DFT results

r2SCAN gives TiIrPd (Cmcm) a 3d-projected electron count per Ti site in the occupied bands of 2.8, a band center ε_3d − E_F of occupied Ti states of -2.67 eV, a 5d-projected electron count per Ir site in the occupied bands of 8.0, a band center ε_5d − E_F of occupied Ir states of -3.15 eV, a 4d-projected electron count per Pd site in the occupied bands of 9.2 and a band center ε_4d − E_F of occupied Pd states of -3.57 eV.
r2SCAN predicts that Ti6TaSn (Amm2) has a 3d-projected electron count per Ti site in the occupied bands of 2.9, a band center ε_3d − E_F of occupied Ti states of -1.37 eV, a 5d-projected electron count per Ta site in the occupied bands of 4.1, a band center ε_5d − E_F of occupied Ta states of -1.66 eV, a 5s-projected electron count per Sn site in the occupied bands of 1.3 and a band center ε_5s − E_F of occupied Sn states of -8.41 eV.
r2SCAN gives Y12Cu5In (Immm) a 4d-projected electron count per Y site in the occupied bands of 2.1, a band center ε_4d − E_F of occupied Y states of -1.35 eV, a 3d-projected electron count per Cu site in the occupied bands of 9.7, a band center ε_3d − E_F of occupied Cu states of -3.40 eV, a 5s-projected electron count per In site in the occupied bands of 1.2 and a band center ε_5s − E_F of occupied In states of -5.64 eV.
r2SCAN predicts that Lu2Mo4O15 (P21/c) has a 2p-projected electron count per O site in the occupied bands of 4.7 and an O 2p-band center vs. VBM (occupied states) of -1.93 eV.
r2SCAN gives BaPdIrO6 (P312) a 2p-projected electron count per O site in the occupied bands of 4.9 and an O 2p-band center vs. VBM (occupied states) of -3.35 eV.
r2SCAN predicts that Pu2Pd2In (P4/mbm) has a 5s-projected electron count per In site in the occupied bands of 1.0, a band center ε_5s − E_F of occupied In states of -5.60 eV, a 5p-projected electron count per In site in the occupied bands of 1.8 and a band center ε_5p − E_F of occupied In states of -2.22 eV.
r2SCAN+rVV10 gives C13H10BrN3O3 (P-1) a 2p-projected electron count per N site in the occupied bands of 3.5, a N 2p-band center vs. VBM (occupied states) of -4.43 eV, a 4p-projected electron count per Br site in the occupied bands of 5.0 and a Br 4p-band center vs. VBM (occupied states) of -2.47 eV.
r2SCAN gives SmPd2Ga (Pnma) a 5d-projected electron count per Sm site in the occupied bands of 2.0, a band center ε_5d − E_F of occupied Sm states of -2.52 eV, a 4d-projected electron count per Pd site in the occupied bands of 9.3, a band center ε_4d − E_F of occupied Pd states of -3.25 eV, a 4s-projected electron count per Ga site in the occupied bands of 1.2 and a band center ε_4s − E_F of occupied Ga states of -6.88 eV.
r2SCAN gives BaPd2In5 (Immm) a 5p-projected electron count per Ba site in the occupied bands of 6.0, a band center ε_5p − E_F of occupied Ba states of -13.81 eV, a 4d-projected electron count per Pd site in the occupied bands of 9.3, a band center ε_4d − E_F of occupied Pd states of -3.29 eV, a 5s-projected electron count per In site in the occupied bands of 1.2 and a band center ε_5s − E_F of occupied In states of -5.51 eV.
r2SCAN gives RhIrZn4Ge2 (P-6m2) a 4d-projected electron count per Rh site in the occupied bands of 8.6, a band center ε_4d − E_F of occupied Rh states of -3.10 eV, a 5d-projected electron count per Ir site in the occupied bands of 8.3, a band center ε_5d − E_F of occupied Ir states of -3.37 eV, a 3d-projected electron count per Zn site in the occupied bands of 10 and a band center ε_3d − E_F of occupied Zn states of -7.52 eV.
r2SCAN predicts that NiPd6Al (Cmmm) has a 3d-projected electron count per Ni site in the occupied bands of 8.6, a band center ε_3d − E_F of occupied Ni states of -2.32 eV, a 4d-projected electron count per Pd site in the occupied bands of 9.3, a band center ε_4d − E_F of occupied Pd states of -2.73 eV, a 3p-projected electron count per Al site in the occupied bands of 2.0 and a band center ε_3p − E_F of occupied Al states of -3.83 eV.
r2SCAN+rVV10 gives C15H11Cl2NO4 (P-1) a 2p-projected electron count per N site in the occupied bands of 1.8, a N 2p-band center vs. VBM (occupied states) of -8.26 eV, a 3p-projected electron count per Cl site in the occupied bands of 5.1 and a Cl 3p-band center vs. VBM (occupied states) of -2.86 eV.
r2SCAN predicts that BaSrNi2As4 (Amm2) has a 4p-projected electron count per As site in the occupied bands of 3.9 and a band center ε_4p − E_F of occupied As states of -3.27 eV.
r2SCAN+rVV10 gives HfP2S8 (C2/m) a 5d-projected electron count per Hf site in the occupied bands of 2.5, a 3p-projected electron count per P site in the occupied bands of 2.8, a 3p-projected electron count per S site in the occupied bands of 4.4 and a S 3p-band center vs. VBM (occupied states) of -3.10 eV.
r2SCAN+U predicts that LiCr(PO4)(OH) (P-1) has a 3d-projected electron count per Cr site in the occupied bands of 4.0, a Cr 3d-band center vs. VBM (occupied states) of -2.25 eV, a 1s-projected electron count per H site in the occupied bands of 0.3, a H 1s-band center vs. VBM (occupied states) of -6.49 eV, a 3p-projected electron count per P site in the occupied bands of 1.0 and a P 3p-band center vs. VBM (occupied states) of -6.02 eV.
r2SCAN+rVV10 gives Cs2TlSbBr6 (P21/c) a 5p-projected electron count per Cs site in the occupied bands of 6.0, a Cs 5p-band center vs. VBM (occupied states) of -8.21 eV, a 6s-projected electron count per Tl site in the occupied bands of 1.9, a Tl 6s-band center vs. VBM (occupied states) of -4.56 eV, a 6p-projected electron count per Tl site in the occupied bands of 0.9 and a 5s-projected electron count per Sb site in the occupied bands of 2.0.
r2SCAN predicts that PdAg2F (P-6m2) has a 4d-projected electron count per Pd site in the occupied bands of 9.4, a band center ε_4d − E_F of occupied Pd states of -1.92 eV, a 4d-projected electron count per Ag site in the occupied bands of 9.9, a band center ε_4d − E_F of occupied Ag states of -3.56 eV, a 2p-projected electron count per F site in the occupied bands of 5.7 and a band center ε_2p − E_F of occupied F states of -4.48 eV.
r2SCAN gives Rh4Pt5Cu (P4/mmm) a 4d-projected electron count per Rh site in the occupied bands of 8.2, a band center ε_4d − E_F of occupied Rh states of -2.85 eV, a 5d-projected electron count per Pt site in the occupied bands of 8.9, a band center ε_5d − E_F of occupied Pt states of -3.69 eV, a 3d-projected electron count per Cu site in the occupied bands of 9.7 and a band center ε_3d − E_F of occupied Cu states of -2.48 eV.
r2SCAN+rVV10 predicts that C4H3KN2O4 (C2/c) has a 3p-projected electron count per K site in the occupied bands of 6.0, a K 3p-band center vs. VBM (occupied states) of -11.53 eV, a 2p-projected electron count per C site in the occupied bands of 2.5, a C 2p-band center vs. VBM (occupied states) of -5.39 eV, a 2p-projected electron count per O site in the occupied bands of 4.5 and an O 2p-band center vs. VBM (occupied states) of -3.66 eV.
r2SCAN+rVV10 predicts that CH3ClN4O4 (P21/c) has a 2p-projected electron count per C site in the occupied bands of 2.5, a C 2p-band center vs. VBM (occupied states) of -6.05 eV, a 1s-projected electron count per H site in the occupied bands of 0.6, a H 1s-band center vs. VBM (occupied states) of -8.17 eV, a 2p-projected electron count per N site in the occupied bands of 3.3 and a N 2p-band center vs. VBM (occupied states) of -5.49 eV.
r2SCAN gives LaNi4Cu (Cmmm) a 5d-projected electron count per La site in the occupied bands of 2.5, a band center ε_5d − E_F of occupied La states of -2.87 eV, a 4f-projected electron count per La site in the occupied bands of 0.3, a band center ε_4f − E_F of occupied La states of -1.81 eV, a 3d-projected electron count per Ni site in the occupied bands of 8.9 and a band center ε_3d − E_F of occupied Ni states of -1.67 eV.
r2SCAN gives ScMn4As2 (P42/mnm) a 3d-projected electron count per Sc site in the occupied bands of 2.0, a band center ε_3d − E_F of occupied Sc states of -2.31 eV, a 3d-projected electron count per Mn site in the occupied bands of 5.7, a band center ε_3d − E_F of occupied Mn states of -2.93 eV, a 4s-projected electron count per As site in the occupied bands of 1.6 and a band center ε_4s − E_F of occupied As states of -12.62 eV.
r2SCAN gives IrSn3Ge (C2/m) a 5d-projected electron count per Ir site in the occupied bands of 8.1, a band center ε_5d − E_F of occupied Ir states of -3.39 eV, a 5s-projected electron count per Sn site in the occupied bands of 1.5, a band center ε_5s − E_F of occupied Sn states of -7.16 eV, a 5p-projected electron count per Sn site in the occupied bands of 2.4 and a band center ε_5p − E_F of occupied Sn states of -3.69 eV.
r2SCAN+U gives Cu2Fe3Ti(PO4)6 (P1) a 3p-projected electron count per P site in the occupied bands of 1.0, a band center ε_3p − E_F of occupied P states of -5.22 eV, a 2p-projected electron count per O site in the occupied bands of 5.1 and a band center ε_2p − E_F of occupied O states of -3.04 eV.
r2SCAN gives V2MoGe (P42/mmc) a 3d-projected electron count per V site in the occupied bands of 4.0, a band center ε_3d − E_F of occupied V states of -1.48 eV, a 4d-projected electron count per Mo site in the occupied bands of 5.4, a band center ε_4d − E_F of occupied Mo states of -2.54 eV, a 4s-projected electron count per Ge site in the occupied bands of 1.3 and a band center ε_4s − E_F of occupied Ge states of -9.70 eV.
r2SCAN gives ZrRhIrZn (F-43m) a 4d-projected electron count per Zr site in the occupied bands of 3.1, a band center ε_4d − E_F of occupied Zr states of -3.43 eV, a 4d-projected electron count per Rh site in the occupied bands of 8.4, a band center ε_4d − E_F of occupied Rh states of -2.99 eV, a 5d-projected electron count per Ir site in the occupied bands of 8.2 and a band center ε_5d − E_F of occupied Ir states of -3.13 eV.
r2SCAN gives Ac5Sn2O12 (C2/m) a 6d-projected electron count per Ac site in the occupied bands of 1.1, a band center ε_6d − E_F of occupied Ac states of -1.70 eV, a 5f-projected electron count per Ac site in the occupied bands of 0.4, a band center ε_5f − E_F of occupied Ac states of -1.27 eV, a 5s-projected electron count per Sn site in the occupied bands of 0.6 and a band center ε_5s − E_F of occupied Sn states of -5.71 eV.
r2SCAN predicts that half-Heusler TiPdSn has a 5p-projected electron count per Sn site in the occupied bands of 3.1 and a Sn 5p-band center vs. VBM (occupied states) of -2.55 eV.
r2SCAN predicts that SrRh6As4 (P-6m2) has a 4d-projected electron count per Rh site in the occupied bands of 8.3, a band center ε_4d − E_F of occupied Rh states of -2.89 eV, a 4s-projected electron count per As site in the occupied bands of 1.6, a band center ε_4s − E_F of occupied As states of -12.36 eV, a 4p-projected electron count per As site in the occupied bands of 3.5 and a band center ε_4p − E_F of occupied As states of -4.92 eV.
r2SCAN gives Hf3PTe3 (I4132) a 5p-projected electron count per Te site in the occupied bands of 4.4 and a band center ε_5p − E_F of occupied Te states of -3.36 eV.
r2SCAN predicts that CaSn2Ge (P4/mmm) has a 5s-projected electron count per Sn site in the occupied bands of 1.6, a band center ε_5s − E_F of occupied Sn states of -6.95 eV, a 5p-projected electron count per Sn site in the occupied bands of 2.7, a band center ε_5p − E_F of occupied Sn states of -3.03 eV, a 4s-projected electron count per Ge site in the occupied bands of 1.7 and a band center ε_4s − E_F of occupied Ge states of -7.88 eV.
r2SCAN gives AgZn6Ga (Amm2) a 4p-projected electron count per Ga site in the occupied bands of 3.3 and a band center ε_4p − E_F of occupied Ga states of -4.03 eV.